Simulation summary

MnNi2Zn2 (P4/m) was studied in r2SCAN, where its magnetic moment equals 0.8 Bohr magnetons per atom.